Calculated properties

compound & system & method & remark & per-cell gain in infrared absorption intensity, given as that of one equally tall line [km/mol] \\
\hline
otherwise H-covered Si(110) & gain peak (mostly the Sb-H stretch of SbH2 bonded to Si) in the infrared difference spectrum (after less before, reacting groups only, field normal to the surface, 20 cm-1 line width) of the step SbH3(g) → SbH2* + H* (at two bonded surface atoms (bare Si and bare Si)), 1.3 nm² cell & r2SCAN+rVV10 & not checked against measurements; this method's intensities are noisy on Si and Ge, and weak ones by twofold or more; the product may have lower forms & 26 \\
4H-SiC(11-20) surface with all other sites capped by H & gain peak (mostly the Si-H stretch of SiH3 bonded to C; the higher in wavenumber of 2 such) in the infrared difference spectrum (after less before, reacting groups only, field normal to the surface, 20 cm-1 line width) of the step SiH4(g) → SiH3* + H* (at two bonded surface atoms (bare Si and bare C)), simulation cell of 1.1 nm² & r2SCAN+rVV10 & not checked against measurements; the product may have lower forms & 14 \\
α-cristobalite SiO2(101) with 4.9 single silanols per nm² & gain peak (mostly the antisymmetric deformation of CH3 bonded to O) in the infrared difference spectrum (after less before, reacting groups only, field normal to the surface, 20 cm-1 line width) of the step O-H* + SiPh(OMe)3 → O-SiPh(OMe)2* + MeOH, 1.6 nm² cell & r2SCAN+rVV10 & not checked against measurements; the product may have lower forms & 6.8 \\
Si0.5Ge0.5(100)-(2×1), with one H on each dimer atom & gain peak (mostly the symmetric C-H stretch of CH3 bonded to N) in the infrared difference spectrum (after less before, reacting groups only, field normal to the surface, 20 cm-1 line width) of the step Si-H* + Hf(NMe2)4 → Si-Hf(NMe2)3* + HNMe2, 1.2 nm² cell & r2SCAN+rVV10 & not checked against measurements; this method's intensities are noisy on Si and Ge, and weak ones by twofold or more; one random arrangement of the alloy; the product may have lower forms & 58 \\
hydroxylated α-Al2O3(0001), with 15.3 bridging OH per nm² & gain peak (mostly the rock of CH3 bonded to N) in the infrared difference spectrum (after less before, reacting groups only, field normal to the surface, 20 cm-1 line width) of the step O-H* + SiMe2(NMe2)2 → O-SiMe2(NMe2)* + HNMe2, 1.4 nm² cell & r2SCAN+rVV10 & not checked against measurements; the product may have lower forms & 4.7 \\
NH2/NH-terminated β-Si3N4(0001) (6.0 NH2 nm⁻², 6.0 NH nm⁻²) & gain peak (mostly the rock of CH3 bonded to N; the higher in wavenumber of 2 such) in the infrared difference spectrum (after less before, reacting groups only, field normal to the surface, 20 cm-1 line width) of the step N-H* + SiMe2(NMe2)2 → N-SiMe(NMe2)2* + CH4, simulation cell of 1.5 nm² & r2SCAN+rVV10 & not checked against measurements; the product may have lower forms & 18 \\
hydroxylated monoclinic HfO2(-111), with 2.3 terminal OH and 2.3 bridging OH per nm² & gain peak (mostly the O-C stretch of CH3 bonded to O) in the infrared difference spectrum (after less before, reacting groups only, field normal to the surface, 20 cm-1 line width) of the step O-H* + Hf(OMe)4 → O-Hf(OMe)3* + MeOH, 1.3 nm² cell & r2SCAN+rVV10 & not checked against measurements; the product may have lower forms & 320 \\
clean Si0.75Ge0.25(001)-2×1 & gain peak (mostly the symmetric Ge-H stretch of GeH3 bonded to Si) in the infrared difference spectrum (after less before, reacting groups only, field normal to the surface, 20 cm-1 line width) of the step GeH4(g) → GeH3* + H* (at the two atoms of one dimer (bare Si and bare Si)), simulation cell of 2.4 nm² & r2SCAN+rVV10 & not checked against measurements; this method's intensities are noisy on Si and Ge, and weak ones by twofold or more; the product may have lower forms & 6.7 \\
H-terminated Ge(100)-(2×1) (one H per dimer atom) & gain peak (mostly the Ge-H stretch of GeH bonded to three Ge) in the infrared difference spectrum (after less before, reacting groups only, field normal to the surface, 20 cm-1 line width) of the step Ge-H* + Hf(NMe2)4 → Ge-Hf(NMe2)3* + HNMe2, simulation cell of 1.3 nm² & r2SCAN+rVV10 & not checked against measurements; this method's intensities are noisy on Si and Ge, and weak ones by twofold or more; the product may have lower forms & 52 \\
pristine Ru(0001) slab & gain peak (mostly the antisymmetric C-H stretch of CH3 bonded to N; the higher in wavenumber of 2 such) in the infrared difference spectrum (after less before, reacting groups only, field normal to the surface, 20 cm-1 line width) of the step Hf(NMe2)4 → Hf(NMe2)3* + NMe2*, simulation cell of 1.0 nm² & r2SCAN+rVV10 & not checked against measurements; the product may have lower forms & 3.8 \\
clean AlAs(110) & gain peak (mostly the umbrella of CH3 bonded to C; the lower in wavenumber of 2 such) in the infrared difference spectrum (after less before, reacting groups only, field normal to the surface, 20 cm-1 line width) of the step AsH2C(CH3)3(g) → AsHC(CH3)3* + H* (at two bonded surface atoms (bare Al and bare As)), simulation cell of 1.4 nm² & r2SCAN+rVV10 & not checked against measurements; the product may have lower forms & 2.0 \\
AlN(10-10) fully covered with Al–NH2 and N–H groups (one adsorbate per top-layer Al or N) & gain peak (mostly the symmetric N-H stretch of weakly hydrogen-bonded NH2 bonded to Al) in the infrared difference spectrum (after less before, reacting groups only, field normal to the surface, 20 cm-1 line width) of the step N-H* + HfCl4 → N-HfCl3* + HCl, simulation cell of 0.9 nm² & r2SCAN+rVV10 & not checked against measurements; noisy force constants; the product may have lower forms & 11 \\
bixbyite In2O3(111) hydroxylated to 3.4 bridging OH groups per nm² & gain peak (mostly the O-H stretch of weakly hydrogen-bonded OH bonded to three In; the lower in wavenumber of 2 such) in the infrared difference spectrum (after less before, reacting groups only, field normal to the surface, 20 cm-1 line width) of the step O-H* + HfCl4 → O-HfCl3* + HCl, simulation cell of 1.8 nm² & r2SCAN+rVV10 & not checked against measurements; the product may have lower forms & 140 \\